DFT results

amorphous Si₃N₄ slab bearing 4.3 NH₂ and 4.3 NH per square nanometer of surface, etch step (*N)3Si(NH2) + HF(g) → (*N)3SiF + NH3(g) (HF replacing NH2), four-coordinate Si site, Si-N = 1.73/1.73/1.79/1.79 Å in the initial state, 1.73 Å bond dissociates, 1.16 nm² periodic cell by HSE06-D3(BJ)//r2SCAN+rVV10 (remark: one patch of a glass that a learned potential made; one site of one small amorphous model; the surface is metastable, as it has a lower form) -> calculated E_gap (thin slab, incl. surface states, before reaction) 4.34 eV, slab valence band maximum (VBM) including surface states, relative to vacuum, before reaction -5.17 eV, lowest unoccupied orbital energy of the initial slab on the absolute vacuum scale -0.83 eV
Mo(110) surface reaction step MoO₂Cl₂(s) + BH₂(s) → MoO₂Cl(s) + BH₂Cl(s), with (s) denoting an adsorbed surface species by rev-vdW-DF2 (remark: this method puts whole depositions too far uphill) -> surface reaction energy ΔE, each adsorbate in its own cell 0.54 eV
interstitial chlorine in low-density amorphous InGaZnO₄ (5.24 g/cm³), charge -1, as a chloride ion, with Cl bonded to In at 2.43 Å by r2SCAN (remark: a learned potential made the glass) -> maximum harmonic wavenumber ν̃_max of the defect atoms, host held fixed 282 cm^-1, Bader charge of that Cl -0.67 e
the gas-phase reaction HfCpCl3 + Si(NH2)4 → Hf(NH2)Cl3 + Si(NH2)3(cyclo[CHCHCHCHCH]), second reactant: a molecular model of an amino group; surface modeled: silicon nitride by r2SCAN-D4//ωB97X-D3(BJ) (remark: not checked against measurements; another of the model's groups binds in the highest saddle, which may lie too low) -> enthalpy of the singlet transition state for step 1 of 2 relative to the separated reactants at 298 K 79.6 kJ mol⁻¹